DFT (r2SCAN) gives an O atom (bonded to 2 In and 2 Ga; 3.30 Å from the defect) at an O vacancy holding one H (charge +1; as H on metal; the missing O was bonded to 1 In, 1 Ga and 2 Zn; nearest metals Ga at 2.0 Å, Zn at 2.2 Å, Zn at 2.4 Å, In at 3.0 Å and Ga at 3.1 Å) in amorphous InGaZnO4 (a-InGaZnO4) (remark: such values missed their lab check; a learned potential made the glass; the sign means little, as η is near 1) a NQCC C_Q for ¹⁷O of 3.13 MHz and a η (EFG) of 0.94.